crystal, symmetry, theory, ρ [g/cm³], atomization energy per atom [eV/atom], density of states at the Fermi level [per eV per atom]
AuCrPdV, "I4̄m2, #119", r2SCAN, 11.11, 4.09, 0.641